Simulation summary

| compound | system | functional | weight of H-centered 1s orbitals in the vertical-ionization hole orbital [%] | weight of Ti-centered 3d orbitals in the vertical-ionization hole orbital [%] | weight of C-centered 2p orbitals in the vertical-ionization hole orbital [%] | weight of Ti-centered 4s orbitals in the vertical-ionization hole orbital [%] | r$_{rms}$ of the orbital vacated on vertical ionisation [Å] |
|---|---|---|---|---|---|---|---|
| gaseous TiH(vinyl)3 | name: hydridotrivinyltitanium | ωB97M-V//ωB97X-D3(BJ) | 52 | 24 | 15 | 6 | 1.8 |